Relaxed structures from a DFT study of Ta(CH3)2(NH)Cl2 adsorbed on N-terminated ε-TaN(10-11)

They can include metastable forms and reference structures, such as a clean host or a free molecule. Learned potentials proposed many of the starting structures, and made any amorphous part.

A slab (C2Cl2H7N49Ta49), relaxed in rev-vdW-DF2 with the first 56 atoms held:
109
Lattice="10.7408 0 0 0 10.4199 0 0 0 27.5" pbc="T T F"
N 3.712 1.023 6
N 9.083 3.628 6
N 3.712 6.233 6
N 9.083 8.838 6
Ta 5.541 0 6.553
Ta 0.17 2.605 6.553
Ta 5.541 5.21 6.553
Ta 0.17 7.815 6.553
Ta 2.224 0 6.961
N 7.594 0.559 6.961
Ta 7.594 2.605 6.961
N 2.224 3.164 6.961
Ta 2.224 5.21 6.961
N 7.594 5.769 6.961
Ta 7.594 7.815 6.961
N 2.224 8.374 6.961
Ta 9.648 0 7.369
Ta 4.277 2.605 7.369
Ta 9.648 5.21 7.369
Ta 4.277 7.815 7.369
N 0.735 1.023 7.922
N 6.106 3.628 7.922
N 0.735 6.233 7.922
N 6.106 8.838 7.922
N 5.292 1.023 8.447
N 10.662 3.628 8.447
N 5.292 6.233 8.447
N 10.662 8.838 8.447
Ta 7.12 0 9
Ta 1.75 2.605 9
Ta 7.12 5.21 9
Ta 1.75 7.815 9
Ta 3.803 0 9.408
N 9.174 0.559 9.408
Ta 9.174 2.605 9.408
N 3.803 3.164 9.408
Ta 3.803 5.21 9.408
N 9.174 5.769 9.408
Ta 9.174 7.815 9.408
N 3.803 8.374 9.408
Ta 0.486 0 9.816
Ta 5.857 2.605 9.816
Ta 0.486 5.21 9.816
Ta 5.857 7.815 9.816
N 2.315 1.023 10.369
N 7.685 3.628 10.369
N 2.315 6.233 10.369
N 7.685 8.838 10.369
N 6.872 1.023 10.894
N 1.501 3.628 10.894
N 6.872 6.233 10.894
N 1.501 8.838 10.894
Ta 8.7 0 11.447
Ta 3.33 2.605 11.447
Ta 8.7 5.21 11.447
Ta 3.33 7.815 11.447
Ta 0.024 7.797 11.846
N 0.001 0.55 11.858
Ta 0.013 2.595 11.852
N 5.378 3.156 11.864
Ta 5.394 5.195 11.852
N 0.017 5.756 11.851
N 5.379 8.368 11.852
Ta 5.387 10.414 11.868
Ta 2.059 -0.001 12.265
Ta 7.426 2.599 12.279
Ta 2.069 5.212 12.268
Ta 7.434 7.814 12.259
N 3.899 1.037 12.823
N 9.262 3.628 12.786
N 3.903 6.227 12.779
N 9.28 8.827 12.791
N 8.424 6.222 13.299
N 3.034 8.811 13.335
N 8.406 0.98 13.415
N 3.038 3.605 13.384
Ta 4.957 2.61 13.937
Ta 10.334 5.197 13.918
Ta 4.962 7.8 13.926
Ta 10.325 10.372 13.925
Ta 1.492 2.582 14.25
Ta 6.902 5.242 14.25
N 1.569 0.581 14.264
N 6.965 3.216 14.327
N 1.62 5.788 14.316
Ta 1.514 7.79 14.263
N 7.006 8.37 14.314
Ta 6.842 10.365 14.264
Ta 9.031 2.708 14.642
Ta 3.662 5.28 14.633
Ta 9.101 7.795 14.589
Ta 3.672 10.414 14.643
N 0.031 3.571 15.14
N 5.404 6.193 15.14
N 0.006 8.731 15.15
N 5.406 0.941 15.261
N 4.348 3.701 15.9
Cl 9.474 0.918 16.287
H 5.13 4.147 16.433
Ta 4.288 1.967 16.832
H 7.046 2.223 17.094
Cl 3.002 10.31 17.065
C 6.231 1.923 17.769
H 6.433 0.881 18.078
H 2.259 2.695 18.539
C 3.345 2.555 18.712
H 6.243 2.556 18.671
H 3.74 3.513 19.092
H 3.443 1.811 19.52

A slab (C2Cl2H7N49Ta49), relaxed in rev-vdW-DF2 with the first 56 atoms held:
109
Lattice="10.7408 0 0 0 10.4199 0 0 0 27.5" pbc="T T F"
N 3.712 1.023 6
N 9.083 3.628 6
N 3.712 6.233 6
N 9.083 8.838 6
Ta 5.541 0 6.553
Ta 0.17 2.605 6.553
Ta 5.541 5.21 6.553
Ta 0.17 7.815 6.553
Ta 2.224 0 6.961
N 7.594 0.559 6.961
Ta 7.594 2.605 6.961
N 2.224 3.164 6.961
Ta 2.224 5.21 6.961
N 7.594 5.769 6.961
Ta 7.594 7.815 6.961
N 2.224 8.374 6.961
Ta 9.648 0 7.369
Ta 4.277 2.605 7.369
Ta 9.648 5.21 7.369
Ta 4.277 7.815 7.369
N 0.735 1.023 7.922
N 6.106 3.628 7.922
N 0.735 6.233 7.922
N 6.106 8.838 7.922
N 5.292 1.023 8.447
N 10.662 3.628 8.447
N 5.292 6.233 8.447
N 10.662 8.838 8.447
Ta 7.12 0 9
Ta 1.75 2.605 9
Ta 7.12 5.21 9
Ta 1.75 7.815 9
Ta 3.803 0 9.408
N 9.174 0.559 9.408
Ta 9.174 2.605 9.408
N 3.803 3.164 9.408
Ta 3.803 5.21 9.408
N 9.174 5.769 9.408
Ta 9.174 7.815 9.408
N 3.803 8.374 9.408
Ta 0.486 0 9.816
Ta 5.857 2.605 9.816
Ta 0.486 5.21 9.816
Ta 5.857 7.815 9.816
N 2.315 1.023 10.369
N 7.685 3.628 10.369
N 2.315 6.233 10.369
N 7.685 8.838 10.369
N 6.872 1.023 10.894
N 1.501 3.628 10.894
N 6.872 6.233 10.894
N 1.501 8.838 10.894
Ta 8.7 0 11.447
Ta 3.33 2.605 11.447
Ta 8.7 5.21 11.447
Ta 3.33 7.815 11.447
N 0.017 0.556 11.849
N 5.379 3.154 11.841
Ta 5.385 5.198 11.85
N 5.388 8.367 11.842
Ta 5.381 10.408 11.849
Ta 0.019 2.601 11.851
N 0.012 5.776 11.868
Ta 0.015 7.815 11.871
Ta 2.068 0.007 12.269
Ta 7.435 2.611 12.26
Ta 2.069 5.203 12.266
Ta 7.449 7.812 12.267
N 3.896 1.019 12.794
N 9.282 3.636 12.809
N 3.893 6.239 12.78
N 9.257 8.839 12.818
N 8.4 1.003 13.308
N 3.066 8.814 13.332
N 3.073 3.582 13.372
N 8.41 6.201 13.402
Ta 10.317 0.059 13.91
Ta 4.996 2.57 13.895
Ta 4.973 7.809 13.897
Ta 10.365 5.206 13.967
Ta 6.855 -0.001 14.25
N 1.607 0.628 14.277
Ta 1.48 2.608 14.313
N 6.993 3.177 14.322
Ta 6.83 5.188 14.251
N 1.624 5.802 14.253
Ta 1.547 7.8 14.278
N 6.956 8.408 14.282
Ta 9.087 2.603 14.597
Ta 3.707 5.218 14.649
Ta 3.71 10.389 14.639
Ta 8.957 7.855 14.691
N 5.353 0.958 15.159
N 10.684 3.535 15.198
N 5.358 6.187 15.164
N 10.711 8.948 15.211
N 10.026 6.255 15.854
H 9.396 5.653 16.41
Cl 2.859 3.828 16.488
H 7.754 7.956 16.571
Cl 2.628 8.96 16.55
Ta 0.112 7.842 16.806
C 8.68 8.27 17.136
H 8.522 9.309 17.461
H 8.617 7.604 18.019
C 0.669 7.975 18.924
H 1.633 7.457 19.096
H 0.804 9.01 19.282
H 10.662 7.497 19.582

A slab (C2Cl2H7N49Ta49), relaxed in rev-vdW-DF2 with the first 56 atoms held:
109
Lattice="10.7408 0 0 0 10.4199 0 0 0 27.5" pbc="T T F"
N 3.712 1.023 6
N 9.083 3.628 6
N 3.712 6.233 6
N 9.083 8.838 6
Ta 5.541 0 6.553
Ta 0.17 2.605 6.553
Ta 5.541 5.21 6.553
Ta 0.17 7.815 6.553
Ta 2.224 0 6.961
N 7.594 0.559 6.961
Ta 7.594 2.605 6.961
N 2.224 3.164 6.961
Ta 2.224 5.21 6.961
N 7.594 5.769 6.961
Ta 7.594 7.815 6.961
N 2.224 8.374 6.961
Ta 9.648 0 7.369
Ta 4.277 2.605 7.369
Ta 9.648 5.21 7.369
Ta 4.277 7.815 7.369
N 0.735 1.023 7.922
N 6.106 3.628 7.922
N 0.735 6.233 7.922
N 6.106 8.838 7.922
N 5.292 1.023 8.447
N 10.662 3.628 8.447
N 5.292 6.233 8.447
N 10.662 8.838 8.447
Ta 7.12 0 9
Ta 1.75 2.605 9
Ta 7.12 5.21 9
Ta 1.75 7.815 9
Ta 3.803 0 9.408
N 9.174 0.559 9.408
Ta 9.174 2.605 9.408
N 3.803 3.164 9.408
Ta 3.803 5.21 9.408
N 9.174 5.769 9.408
Ta 9.174 7.815 9.408
N 3.803 8.374 9.408
Ta 0.486 0 9.816
Ta 5.857 2.605 9.816
Ta 0.486 5.21 9.816
Ta 5.857 7.815 9.816
N 2.315 1.023 10.369
N 7.685 3.628 10.369
N 2.315 6.233 10.369
N 7.685 8.838 10.369
N 6.872 1.023 10.894
N 1.501 3.628 10.894
N 6.872 6.233 10.894
N 1.501 8.838 10.894
Ta 8.7 0 11.447
Ta 3.33 2.605 11.447
Ta 8.7 5.21 11.447
Ta 3.33 7.815 11.447
N 0.011 0.556 11.839
N 5.391 3.171 11.823
Ta 0.02 7.802 11.841
Ta 0.018 2.604 11.859
Ta 5.377 5.216 11.853
N 0.017 5.764 11.851
N 5.388 8.373 11.865
Ta 5.404 10.411 11.865
Ta 2.064 0 12.262
Ta 7.445 2.596 12.267
Ta 2.072 5.216 12.271
Ta 7.429 7.807 12.282
N 3.9 1.021 12.784
N 9.266 3.644 12.782
N 3.886 6.245 12.81
N 9.27 8.827 12.78
N 8.44 0.975 13.322
N 3.049 8.829 13.335
N 3.056 3.599 13.353
N 8.41 6.182 13.412
Ta 4.948 2.65 13.85
Ta 10.359 0.011 13.901
Ta 10.375 5.209 13.913
Ta 4.978 7.833 13.937
N 1.639 0.584 14.334
Ta 1.48 2.596 14.316
N 6.982 3.129 14.312
Ta 6.811 5.193 14.325
N 1.606 5.837 14.259
Ta 1.491 7.83 14.257
N 7.008 8.42 14.338
Ta 6.948 10.418 14.393
Ta 3.715 0.049 14.574
Ta 9.105 7.869 14.585
Ta 9.09 2.551 14.663
Ta 3.707 5.184 14.672
N 10.681 3.601 15.153
N 5.33 6.21 15.166
N 0.005 8.821 15.154
N 5.295 1.1 15.275
N 8.1 1.293 16.038
Ta 6.38 2.343 16.425
Cl 2.63 3.929 16.48
Cl 7.874 4.654 16.624
H 8.535 0.721 16.766
H 6.425 10.083 17.437
C 6.168 0.654 17.854
H 5.302 4.42 17.907
H 5.135 0.584 18.233
C 5.537 3.37 18.151
H 4.617 2.883 18.511
H 6.826 0.833 18.724
H 6.26 3.377 18.985

A slab (C2Cl2H7N49Ta49), relaxed in rev-vdW-DF2 with the first 56 atoms held:
109
Lattice="10.7408 0 0 0 10.4199 0 0 0 27.5" pbc="T T F"
N 3.712 1.023 6
N 9.083 3.628 6
N 3.712 6.233 6
N 9.083 8.838 6
Ta 5.541 0 6.553
Ta 0.17 2.605 6.553
Ta 5.541 5.21 6.553
Ta 0.17 7.815 6.553
Ta 2.224 0 6.961
N 7.594 0.559 6.961
Ta 7.594 2.605 6.961
N 2.224 3.164 6.961
Ta 2.224 5.21 6.961
N 7.594 5.769 6.961
Ta 7.594 7.815 6.961
N 2.224 8.374 6.961
Ta 9.648 0 7.369
Ta 4.277 2.605 7.369
Ta 9.648 5.21 7.369
Ta 4.277 7.815 7.369
N 0.735 1.023 7.922
N 6.106 3.628 7.922
N 0.735 6.233 7.922
N 6.106 8.838 7.922
N 5.292 1.023 8.447
N 10.662 3.628 8.447
N 5.292 6.233 8.447
N 10.662 8.838 8.447
Ta 7.12 0 9
Ta 1.75 2.605 9
Ta 7.12 5.21 9
Ta 1.75 7.815 9
Ta 3.803 0 9.408
N 9.174 0.559 9.408
Ta 9.174 2.605 9.408
N 3.803 3.164 9.408
Ta 3.803 5.21 9.408
N 9.174 5.769 9.408
Ta 9.174 7.815 9.408
N 3.803 8.374 9.408
Ta 0.486 0 9.816
Ta 5.857 2.605 9.816
Ta 0.486 5.21 9.816
Ta 5.857 7.815 9.816
N 2.315 1.023 10.369
N 7.685 3.628 10.369
N 2.315 6.233 10.369
N 7.685 8.838 10.369
N 6.872 1.023 10.894
N 1.501 3.628 10.894
N 6.872 6.233 10.894
N 1.501 8.838 10.894
Ta 8.7 0 11.447
Ta 3.33 2.605 11.447
Ta 8.7 5.21 11.447
Ta 3.33 7.815 11.447
N 0.01 5.774 11.85
Ta 5.399 10.395 11.843
N 0.017 0.551 11.857
Ta 0.03 2.595 11.863
N 5.37 3.156 11.855
Ta 5.375 5.198 11.859
Ta 0.027 7.81 11.861
N 5.389 8.353 11.852
Ta 2.075 0.006 12.262
Ta 7.423 2.595 12.258
Ta 2.057 5.199 12.307
Ta 7.448 7.825 12.268
N 3.923 1.011 12.794
N 9.258 3.62 12.787
N 3.873 6.221 12.818
N 9.277 8.833 12.807
N 8.431 1.011 13.321
N 3.061 8.825 13.29
N 3.054 3.585 13.445
N 8.381 6.211 13.352
Ta 10.353 0.019 13.934
Ta 4.988 2.543 13.932
Ta 10.24 5.214 13.883
Ta 4.978 7.801 13.918
Ta 6.84 5.18 14.23
N 1.666 0.58 14.319
Ta 1.481 2.586 14.292
N 6.994 3.147 14.311
Ta 1.538 7.871 14.264
N 7.027 8.393 14.313
Ta 6.903 10.389 14.254
N 1.529 5.831 14.367
Ta 9.07 2.625 14.582
Ta 3.737 10.384 14.594
Ta 3.619 5.284 14.738
Ta 9.096 7.851 14.665
N 5.396 0.863 15.148
N 5.424 6.195 15.116
N 0.044 8.838 15.129
N 10.705 3.62 15.24
N 9.849 6.187 15.793
Cl 4.484 3.464 16.227
H 9.056 5.814 16.339
Ta 0.862 5.08 16.401
H 1.652 2.355 17.025
Cl 2.929 6.229 17.015
C 1.315 3.256 17.581
H 0.375 2.958 18.082
H 2.067 3.465 18.358
C 0.21 5.787 18.376
H 0.096 6.884 18.374
H 9.946 5.363 18.575
H 0.861 5.501 19.214

A slab (C2Cl2H7N49Ta49), relaxed in rev-vdW-DF2 with the first 56 atoms held:
109
Lattice="10.7408 0 0 0 10.4199 0 0 0 27.5" pbc="T T F"
N 3.712 1.023 6
N 9.083 3.628 6
N 3.712 6.233 6
N 9.083 8.838 6
Ta 5.541 0 6.553
Ta 0.17 2.605 6.553
Ta 5.541 5.21 6.553
Ta 0.17 7.815 6.553
Ta 2.224 0 6.961
N 7.594 0.559 6.961
Ta 7.594 2.605 6.961
N 2.224 3.164 6.961
Ta 2.224 5.21 6.961
N 7.594 5.769 6.961
Ta 7.594 7.815 6.961
N 2.224 8.374 6.961
Ta 9.648 0 7.369
Ta 4.277 2.605 7.369
Ta 9.648 5.21 7.369
Ta 4.277 7.815 7.369
N 0.735 1.023 7.922
N 6.106 3.628 7.922
N 0.735 6.233 7.922
N 6.106 8.838 7.922
N 5.292 1.023 8.447
N 10.662 3.628 8.447
N 5.292 6.233 8.447
N 10.662 8.838 8.447
Ta 7.12 0 9
Ta 1.75 2.605 9
Ta 7.12 5.21 9
Ta 1.75 7.815 9
Ta 3.803 0 9.408
N 9.174 0.559 9.408
Ta 9.174 2.605 9.408
N 3.803 3.164 9.408
Ta 3.803 5.21 9.408
N 9.174 5.769 9.408
Ta 9.174 7.815 9.408
N 3.803 8.374 9.408
Ta 0.486 0 9.816
Ta 5.857 2.605 9.816
Ta 0.486 5.21 9.816
Ta 5.857 7.815 9.816
N 2.315 1.023 10.369
N 7.685 3.628 10.369
N 2.315 6.233 10.369
N 7.685 8.838 10.369
N 6.872 1.023 10.894
N 1.501 3.628 10.894
N 6.872 6.233 10.894
N 1.501 8.838 10.894
Ta 8.7 0 11.447
Ta 3.33 2.605 11.447
Ta 8.7 5.21 11.447
Ta 3.33 7.815 11.447
Ta 0.024 2.59 11.848
N 5.382 3.158 11.845
Ta 0.016 7.81 11.846
N 0.02 0.547 11.858
Ta 5.39 5.201 11.86
N 0.01 5.772 11.857
N 5.372 8.372 11.853
Ta 5.388 10.408 11.854
Ta 7.445 2.606 12.251
Ta 2.068 5.215 12.264
Ta 7.428 7.809 12.26
Ta 2.07 10.414 12.283
N 3.895 1.017 12.793
N 9.281 3.625 12.781
N 3.911 6.242 12.812
N 9.267 8.831 12.793
N 8.433 1.015 13.314
N 3.042 3.602 13.336
N 8.409 6.203 13.345
N 3.028 8.795 13.434
Ta 10.355 0.007 13.938
Ta 4.979 2.605 13.91
Ta 10.333 5.231 13.929
Ta 4.982 7.822 13.924
Ta 6.897 0.029 14.227
N 1.626 0.607 14.325
Ta 1.49 2.616 14.265
N 7.013 3.172 14.302
Ta 6.882 5.167 14.26
N 1.605 5.784 14.282
N 6.985 8.421 14.28
Ta 1.504 7.772 14.418
Ta 9.097 2.649 14.59
Ta 3.698 5.181 14.628
Ta 9.06 7.867 14.612
Ta 3.686 0.057 14.654
N 5.419 1.01 15.116
N 10.738 3.59 15.158
N 10.641 8.831 15.166
N 5.442 6.16 15.274
N 4.579 8.935 15.819
H 5.423 9.344 16.254
H 7.211 7.661 16.652
Ta 4.449 7.17 16.822
Cl 2.016 8.065 16.866
Cl 3.229 4.991 17.044
C 6.522 7.457 17.501
H 6.829 6.493 17.946
H 6.663 8.229 18.274
C 4.157 7.222 19.006
H 3.145 6.946 19.337
H 4.334 8.274 19.307
H 4.882 6.608 19.561
